compound & symmetry & theory & average volume per atom [Å^3/atom] \\
\hline
Eu$_{2}$PtCuAl$_{4}$ & Amm2, no. 38 & DFT-r2SCAN & 20.5 \\